Simulation summary

crystal, system, theory, remark, change in the ferromagnetic slab's spin moment on coating [μB per molecule]
adsorbate-free Co(0001) surface, "ordered monolayer of the alcohol C18H38O (R-OH → RO* + ½ H2, R = octadecyl), 4.76 molecules per nm², 1 per cell", rev-vdW-DF2, not checked against measurements; uncertain by about 0.2 μB, 0.1
adsorbate-free Ni(111) surface, "ordered monolayer of the carboxylic acid C11H5F17O2 (R-COOH → RCOO* + ½ H2, R = 1H,1H,2H,2H-perfluorodecyl), 2.4 molecules per nm², 1 per cell", BEEF-vdW on rev-vdW-DF2 geometries, not checked against measurements; uncertain by about 0.2 μB, 0.2